{"compound": "WMoS2Se2", "space_group": "Pm", "method": "rev-vdW-DF2", "hole mass (harmonic mean over directions) [m_e]": 0.818}
{"compound": "tantalum disulphide", "system": "Nb_Ta center in a sheet, under +4% of biaxial strain in its plane, 1 in 12", "method": "PBE", "work function [eV]": 6.0}
{"compound": "Ni2In3 intermetallic", "space_group": "P-3m1", "method": "PBEsol", "density of states within about 0.2 eV of the Fermi level [states/eV per atom]": 0.351}
{"compound": "ZrMoSe2Te2", "space_group": "P3m1", "method": "rev-vdW-DF2", "lattice constant a [Å]": 3.571, "lattice constant c [Å]": 13.58}